Calculated properties

Within harmonic transition-state theory on rev-vdW-DF2, SiCl2F(ads) → SiCl2(ads) + F(ads) on Si-terminated C54-phase TiSi2(111) (remark: this method missed its lab check on barriers) is found to have a log10 of the forward rate constant in s⁻¹ (200 °C) of 8.1, a log10 of the forward rate constant in s⁻¹ (300 °C) of 8.9, a log10 of the forward rate constant in s⁻¹ (400 °C) of 9.4 and a log10 of the backward rate constant in s⁻¹ (300 °C, per site at unit coverages) of 11.2. Within harmonic transition-state theory on optB88-vdW//rev-vdW-DF2, the reaction Zn(Me-amd)* → Zn* + Me-amd* on Ru(0001) (Me-amd: N,N'-dimethylacetamidinate) (remark: the same calculation in rev-vdW-DF2 missed its lab check on barriers) is found to have a log10 of the forward rate constant in s⁻¹ (200 °C) of 12.3, a log10 of the forward rate constant in s⁻¹ (300 °C) of 12.3, a log10 of the forward rate constant in s⁻¹ (400 °C) of 12.3 and a log10 of the backward rate constant in s⁻¹ (300 °C, per site at unit coverages) of 8.5. the fragmentation of adsorbed SiCl2OCH3 into CH3O and SiCl2 adspecies on Si-terminated TaSi2(10-12) was studied in harmonic transition-state theory on rev-vdW-DF2 (remark: this method missed its lab check on barriers), where its log10 of the forward rate constant in s⁻¹ (200 °C) equals 8.8, its log10 of the forward rate constant in s⁻¹ (300 °C) equals 9.6, its log10 of the forward rate constant in s⁻¹ (400 °C) equals 10.1 and its log10 of the backward rate constant in s⁻¹ (300 °C, per site at unit coverages) equals 11.7. scission of surface-bound CH3C(O)CHC(CH2)O into surface-bound CH3C(CH)O and CH2CO on Cu(111) was studied in harmonic transition-state theory on optB88-vdW//rev-vdW-DF2 (remark: the same calculation in rev-vdW-DF2 missed its lab check on barriers), where its log10 of the forward rate constant in s⁻¹ (200 °C) equals 1.2, its log10 of the forward rate constant in s⁻¹ (300 °C) equals 3.5, its log10 of the forward rate constant in s⁻¹ (400 °C) equals 5.2 and its log10 of the backward rate constant in s⁻¹ (300 °C, per site at unit coverages) equals 11.3. Cl loss from cyclic C(CH2CH3)(SiCl)CHCHCHCH* to cyclic C(CH2CH3)(Si)CHCHCHCH* and adsorbed Cl on Si-terminated NiSi2(111) was studied in harmonic transition-state theory on RPBE//rev-vdW-DF2, where its log10 of the forward rate constant in s⁻¹ (200 °C) equals 4.5, its log10 of the forward rate constant in s⁻¹ (300 °C) equals 6.2, its log10 of the forward rate constant in s⁻¹ (400 °C) equals 7.4 and its log10 of the backward rate constant in s⁻¹ (300 °C, per site at unit coverages) equals 5.7. Within harmonic transition-state theory on RPBE//rev-vdW-DF2, the reaction CH3NHCH2* → CH3NHCH* + H* on Rh(111) is found to have a log10 of the forward rate constant in s⁻¹ (200 °C) of 8.0, a log10 of the forward rate constant in s⁻¹ (300 °C) of 8.9, a log10 of the forward rate constant in s⁻¹ (400 °C) of 9.5 and a log10 of the backward rate constant in s⁻¹ (300 °C, per site at unit coverages) of 7.7. the reaction cyclo[CH2CH2CH2CH2CH2CH2]* → cyclo[CH2CH2CH2CH2CH2CH]* + H* on Si-terminated tetragonal MoSi2(112) was studied in harmonic transition-state theory on RPBE//rev-vdW-DF2 (remark: the reactant is unbound in this method, so this means little), where its log10 of the forward rate constant in s⁻¹ (200 °C) equals -1.6, its log10 of the forward rate constant in s⁻¹ (300 °C) equals 0.8 and its log10 of the forward rate constant in s⁻¹ (400 °C) equals 2.5. the reaction Zn(iPr-amd)* → Zn* + iPr-amd* on Co(0001) (iPr-amd: N,N'-diisopropylacetamidinate) was studied in harmonic transition-state theory on r²SCAN+rVV10//rev-vdW-DF2 (remark: the same calculation in rev-vdW-DF2 missed its lab check on barriers; its magnetic state may differ from rev-vdW-DF2's), where its log10 of the forward rate constant in s⁻¹ (200 °C) equals 6.4, its log10 of the forward rate constant in s⁻¹ (300 °C) equals 7.3, its log10 of the forward rate constant in s⁻¹ (400 °C) equals 8.0 and its log10 of the backward rate constant in s⁻¹ (300 °C, per site at unit coverages) equals 6.2. Within harmonic transition-state theory on optB88-vdW//rev-vdW-DF2, the reaction Ti(N(CH3)2)2(NH2)* → Ti(N(CH3)2)2* + NH2* on N/Ti-terminated TiN(100) (remark: the same calculation in rev-vdW-DF2 missed its lab check on barriers) is found to have a log10 of the forward rate constant in s⁻¹ (200 °C) of -2.5, a log10 of the forward rate constant in s⁻¹ (300 °C) of 0.0, a log10 of the forward rate constant in s⁻¹ (400 °C) of 1.8 and a log10 of the backward rate constant in s⁻¹ (300 °C, per site at unit coverages) of 8.4. Within harmonic transition-state theory on rev-vdW-DF2, the reaction WO(OH)Cl2* → WO2Cl2* + H* on W(110) (remark: this method missed its lab check on barriers) is found to have a log10 of the forward rate constant in s⁻¹ (200 °C) of 8.0, a log10 of the forward rate constant in s⁻¹ (300 °C) of 8.7 and a log10 of the forward rate constant in s⁻¹ (400 °C) of 9.3. Within harmonic transition-state theory on r²SCAN+rVV10//rev-vdW-DF2, SiCl2CH2CHCH2* → CH2CHCH2* + SiCl2* on Si-terminated RhSi(011) (MnP type, lattice parameters b < a < c) (remark: the same calculation in rev-vdW-DF2 missed its lab check on barriers) is found to have a log10 of the forward rate constant in s⁻¹ (200 °C) of 8.9, a log10 of the forward rate constant in s⁻¹ (300 °C) of 9.9, a log10 of the forward rate constant in s⁻¹ (400 °C) of 10.5 and a log10 of the backward rate constant in s⁻¹ (300 °C, per site at unit coverages) of 7.6. Within harmonic transition-state theory on r²SCAN+rVV10//rev-vdW-DF2, Al(CH3CH(CH2)CH3)3* + CuI* → Al(CH3CH(CH2)CH3)3I* + Cu* on the Al-terminated θ-CuAl2(001) surface (remark: the same calculation in rev-vdW-DF2 missed its lab check on barriers; only an estimate, as no saddle converged; further bonds break past the saddle) is found to have a log10 of the forward rate constant in s⁻¹ (200 °C, per site at unit coverages) of -7.9, a log10 of the forward rate constant in s⁻¹ (300 °C, per site at unit coverages) of -4.5 and a log10 of the forward rate constant in s⁻¹ (400 °C, per site at unit coverages) of -2.1. Within harmonic transition-state theory on RPBE//rev-vdW-DF2, the reaction Ti(C2H5)Br3* → Ti(C2H4)Br3* + H* on Al-terminated Al3Ti(110) is found to have a log10 of the forward rate constant in s⁻¹ (200 °C) of -3.0, a log10 of the forward rate constant in s⁻¹ (300 °C) of -0.3, a log10 of the forward rate constant in s⁻¹ (400 °C) of 1.6 and a log10 of the backward rate constant in s⁻¹ (300 °C, per site at unit coverages) of 3.6. Within harmonic transition-state theory on optB88-vdW//rev-vdW-DF2, the reaction of adsorbed PtCl2(CO)2 with adsorbed H to give adsorbed PtCl(CO)2 and HCl on silicon-terminated PtSi(011) (lattice constants b < a < c) (remark: the same calculation in rev-vdW-DF2 missed its lab check on barriers; a pose with a barely broken bond is lower; further bonds break past the saddle) is found to have a log10 of the forward rate constant in s⁻¹ (200 °C, per site at unit coverages) of 4.9, a log10 of the forward rate constant in s⁻¹ (300 °C, per site at unit coverages) of 6.4 and a log10 of the forward rate constant in s⁻¹ (400 °C, per site at unit coverages) of 7.4. Within harmonic transition-state theory on optB88-vdW//rev-vdW-DF2, the surface reaction CH3CH2CH_ads → CH3CH2C_ads + H_ads on NiSi(111), Ni/Si termination (remark: the same calculation in rev-vdW-DF2 missed its lab check on barriers) is found to have a log10 of the forward rate constant in s⁻¹ (200 °C) of 2.5, a log10 of the forward rate constant in s⁻¹ (300 °C) of 4.5, a log10 of the forward rate constant in s⁻¹ (400 °C) of 5.8 and a log10 of the backward rate constant in s⁻¹ (300 °C, per site at unit coverages) of 3.7. Within harmonic transition-state theory on RPBE//rev-vdW-DF2, NiCl2* dissociation to NiCl* + Cl* on Ni-terminated δ-Ni2Si(100) (cell axes ordered b < a < c) is found to have a log10 of the forward rate constant in s⁻¹ (200 °C) of 10.4, a log10 of the forward rate constant in s⁻¹ (300 °C) of 10.8, a log10 of the forward rate constant in s⁻¹ (400 °C) of 11.1, a log10 of the backward rate constant in s⁻¹ (300 °C, per site at unit coverages) of 9.9 and a log10 of the reaction probability per collision from the gas (300 °C) of 0.0.